a Si vacancy near the interface of HfO2 on Si(001), 3.0 Å into the Si from interface 2, the lower (001) face of Si against HfO2, at a site bonded to 4 Si by hybrid DFT (HSE06) (remark: one site in one model; this method missed its lab check) -> isotropic part of the 29Si hyperfine tensor at the atom with the largest spin, charge state +1 -271.2 MHz
wurtzite AlN in P63mc, interstitial O, net spin 0 μB at charge 0 and 1 μB at charge -1 by hybrid DFT (HSE06) (remark: one charge is never the lowest (negative U)) -> transition level ε(0/1-) measured from the VBM 3.95 eV, transition level ε(0/1-) measured down from the CBM 1.65 eV